DFT results

PBEsol run on LiBaAlF6 (P312), (11-20) face, d_slab = 5.1 Å finished: electron affinity (EA) = 1.7 eV